Computed values

monoclinic Ag2AuGaF6 (C2/m) by DFT-HSE06 -> theoretical Eg^dir 2.670 eV, direction-averaged hole mass mh (harmonic mean) 2.237 mₑ
chalcopyrite CuBSe2, at 12 GPa by DFT-PBEsol -> theoretical Eg^dir 1.128 eV
orthorhombic germanium dioxide (Pbca), on the lattice of TiO2 by TPSS -> theoretical Eg^dir 1.080 eV; vs experiment: unstrained GeO2 (rutile, P42/mnm): band gap = 4.68 eV
C4H5BrClN3 (P-1), +4.5% biaxial strain in the (001) plane by HISS -> theoretical Eg^dir 4.175 eV, direction-averaged hole mass mh (harmonic mean) 2.897 mₑ
monoclinic BaPd2S4 (P2_1/m), +1.6% biaxial strain in the (001) plane, other dimensions held by DFT-HSE06 -> theoretical Eg^dir 2.064 eV
Bi2Te2ICl (P3m1) by rev-vdW-DF2 -> theoretical Eg^dir 0.904 eV
C8H12P4 (P-1), at 3 GPa by HSE06+D3(BJ) -> theoretical Eg^dir 2.751 eV, direction-averaged hole mass mh (harmonic mean) 1.084 mₑ
monoclinic Mg3CdPbSeTe4 (Cm), on the lattice of Mg3CdHgSeTe4 by DFT-HSE06 -> theoretical Eg^dir 2.339 eV
Sr2SiO4 (I4/mmm) by DFT-r2SCAN -> theoretical Eg^dir 5.142 eV
B8AsP3Sb4 (C2) by DFT-r2SCAN -> theoretical Eg^dir 1.119 eV
rhombohedral BeHg3S4 (R3m) by DFT-HSE06 -> theoretical Eg^dir 1.008 eV
monoclinic C2H8N4O3 (P2_1/c), at 1.5 GPa by DSH -> theoretical Eg^dir 9.384 eV
HfOI2 (R3m), at 1.5 GPa by PBE0 -> theoretical Eg^dir 2.477 eV, optical transition energy (median) 6.755 eV
triclinic C13H12Cl2N2OZn (P-1) by HSE06+D3 -> theoretical Eg^dir 3.076 eV
orthorhombic Ag2CdSnS4 (Ama2), on the lattice of Ag2ZnSnS4 by PBE0 -> theoretical Eg^dir 1.874 eV
monoclinic BaHfS4 (C2/c) by DFT-PBEsol -> theoretical Eg^dir 1.760 eV